Computed values

compound  symmetry  functional  theoretical VBM–CBM gap [eV]  experiment
WMgO4  F-43m  r2SCAN+U  5.7  WMgO4 (wolframite, P2/c): band gap 4.06 eV (direct, optical absorption)
(CF4)(SF4)  Cmc21  HSE06+D3  7.1  -